Computed values

We ran DFT-HSE06 on tetragonal LaCu$_2$GeSi (space group I4mm, #107) and found that its calculated E$_g$ is 0.00 eV. We ran SCAN+rVV10 on Zr5VAu2 (space group P-4m2) (remark: not the ground state; doubtful: it includes the strain energy of another functional's geometry) and found that its enthalpy of mixing ΔH$_{mix}$ from the Pm$\bar{3}$n end members V$_3$Au and Zr$_3$Au is 16.64 meV atom⁻¹. When cubic VOsSb (space group F$\bar{4}$3m, #216) is calculated with PET-OMat-S (machine-learned potential), the Voigt–Reuss–Hill shear modulus is 24.98 GPa, the Hill-averaged Young's modulus is 70.79 GPa, the C11 is 190.2 GPa, the C12 is 118.5 GPa, the C44 is 19.54 GPa and the ν (Hill average) is 0.417. We ran MS-B86bl on In2SeS (space group P2/m) (remark: doubtful: it includes the strain energy of another functional's geometry) and found that its enthalpy of mixing ΔH$_{mix}$ from the R$\bar{3}$m end members InS and InSe is 1.809 meV atom⁻¹. When trigonal W$_5$TaN$_6$ (space group P3m1, #156) is calculated with DFT-r2SCAN, the formation energy from the elements is -0.22 eV per atom. We ran DFT-HSE06 on rhombohedral NaIrF$_6$ (space group R$\bar{3}$, #148) (+1.5% uniaxial strain parallel to [1$\bar{1}$00]) and found that its net magnetization is 0.25 μB per atom. We ran rVV10 on MoTeS4 (space group P2/m) (remark: doubtful: the cell and its end members may not have kept one structure) and found that its enthalpy of mixing ΔH$_{mix}$ from the R$\bar{3}$m end members TeS$_2$ and MoS$_2$ is 84.02 meV atom⁻¹. We ran DFT-r2SCAN on tetragonal Ba$_2$Sc$_2$P$_2$O (space group I4/mmm, #139) and found that its volume is 27.8 A^3/atom. We ran DFT-HSE06 on monoclinic RuPSe (space group P2$_1$/c, #14) and found that its volume is 16.0 A^3/atom. We ran DFT-PBEsol on tetragonal VNiGa (space group I4mm, #107) and found that its C13 is 164.7 GPa, its C33 is 239.5 GPa, its C44 is 134.8 GPa, its intraband plasma frequency ω$_p$ (isotropic average) is 3.959 eV, its ħω_p,ab is 3.862 eV and its unscreened plasma frequency along c is 4.148 eV. When Y2AgGa (space group P4/mmm) is calculated with MACE-MPA-0 (machine-learned potential), the Voigt–Reuss–Hill shear modulus is 30.35 GPa, the Hill-averaged Young's modulus is 79.08 GPa, the C11 is 100.8 GPa, the C12 is 49.42 GPa, the C13 is 53.94 GPa and the C33 is 86.25 GPa. When Ti2V3Ni (space group R-3m) is calculated with DFT-r2SCAN (remark: without LO-TO splitting), the highest Γ-point phonon frequency is 369 cm-1. We ran DFT-PBEsol on hexagonal Mo$_3$AsP$_2$ (space group P$\bar{6}$m2, #187) and found that its volume is 14.7 A^3/atom. When tetragonal CaPdGa$_2$Si (space group I4mm, #107) is calculated with DFT-PBEsol, the K$_0$ is 84 GPa. When tetragonal TiCoAuGa (space group I$\bar{4}$m2, #119) (at p = 4 GPa) is calculated with DFT-PBEsol, the lowest optical-branch frequency at the BZ center (negative for an imaginary mode) is 125.9 cm-1. When tetragonal ordered MnIn$_{0.5}$Al$_{0.5}$ (space group P4/mmm, #123) (lattice parameters set to Mn$_2$InGa values) is calculated with DFT-PBEsol, the lowest optical-branch frequency at the BZ center (negative for an imaginary mode) is 121.7 cm-1.